DFT results

Crystal & Space group & Functional & Excess of the least direct gap over the band gap by DD-r2SCANH [eV] \\
\hline
Si3O5(OH)2 & C2 & DD-r2SCANH & 0.06 \\